{"formula": "gas-phase reaction Fe(mmp)3 → Fe(mmp)2 + mmp", "case": "mmp: 1-methoxy-2-methyl-2-propoxo", "xc": "PBE0-D3(BJ)", "shortest Fe-O bond to the ligand that leaves, measured in the reactant before dissociation [Å]": 1.832, "r_max(Fe–O), leaving ligand, reactant [Å]": 2.756, "total Wiberg-Mayer bond order to the leaving ligand": 0.65, "relaxed force constant of the dissociating bond [N/m]": 207, "Σq_Bader over the atoms of the leaving ligand, reactant state [e]": -0.64, "electronic dissociation energy to frozen fragments [kJ/mol]": 354}
{"formula": "gas-phase reaction Fe(tfac)3 → Fe(tfac)2 + tfac", "case": "tfac: trifluoroacetylacetonato", "xc": "PBE0-D3(BJ)", "remark": "a ground state's spin is unsure", "shortest Fe-O bond to the ligand that leaves, measured in the reactant before dissociation [Å]": 2.010, "r_max(Fe–O), leaving ligand, reactant [Å]": 2.029, "total Wiberg-Mayer bond order to the leaving ligand": 0.61, "Σq_Bader over the atoms of the leaving ligand, reactant state [e]": -0.67, "electronic dissociation energy to frozen fragments [kJ/mol]": 345}